Computed values

- hydroxylated (0001) slab of wurtzite ZnO (bridging OH: 5.6 nm⁻²), surface Zn atom (bonded to 3 O, and to N of the adsorbate; 1.2 Å below the adsorbate-free surface's top heavy atom; one of 2 alike) beside the adsorbed product of the step O-H* + Hf(NMe2)4 → O-Hf(NMe2)3* + HNMe2, coverage 0.92 per nm²: HSE06 ΔSCF on r2SCAN+rVV10 geometries (remark: its lab check passed, but had no case like this; the slab has an unscreened polarization field; the slab's own field lowers the top's lines by roughly 0.2 eV against the substrate's; the product may have lower forms) Zn 2p3/2 core-level shift with respect to the substrate line 0.11 eV